At the r2SCAN+rVV10 level, the reaction GeH2* → GeH* + H* (decomposition of an adsorbed fragment; the group's H moves to a surface Si atom that is two bonds from its site) bridging the two atoms of one dimer (Si and Si) on otherwise clean Si(001)-2×1 (2.36 nm² cell) (remark: the path was followed in a higher electronic state) shows a ZPE correction to the reaction energy of -0.01 eV.

At the r2SCAN+rVV10//rev-vdW-DF2 level, CH3Cl adsorbed on Rh(211) (remark: the same calculation in rev-vdW-DF2 missed its lab check on binding energies; the slab's lower magnetic state isn't used) shows an adsorption free energy in the harmonic approximation at 200 °C and 10 Pa of 0.05 eV, an adsorption free energy in the harmonic approximation at 300 °C and 10 Pa of 0.26 eV and an adsorption free energy in the harmonic approximation at 400 °C and 10 Pa of 0.47 eV.